AgCoO2 (P4/mmm)
functional: MACE-MPA-0 (machine-learned potential)
remark: not the ground state; doubtful: it relaxed to a cell whose proportions differ from the given one's by over 8%
Voigt–Reuss–Hill shear modulus: 40.31 GPa
Young's modulus (Voigt–Reuss–Hill average): 111.8 GPa
E − E(R-3m): 218.4 meV/atom
Voigt-Reuss-Hill Poisson ratio ν_VRH: 0.386
polycrystalline longitudinal elastic wave velocity vl: 5.447 km/s
transverse acoustic velocity vT in polycrystalline form: 2.346 km/s

Pb2TiHfO6 (Pmm2), biaxial ε∥ = -3%, (001) plane
functional: r²SCAN0
computed lowest direct band-gap energy E_dir: 4.624 eV

KLiNb2O6 (R3), biaxial ε∥ = -1%, (0001) plane
functional: PBE
total energy per atom referenced to zero strain: 2.454 meV/atom
mean biaxial stress (tension positive): -2.332 GPa

Na4Br3Cl (Pm-3m), in the unit cell of Ag4Br3Cl
functional: PBEsol
lowest Γ-point phonon frequency excluding acoustic modes (imaginary reported as negative): 50.97 1/cm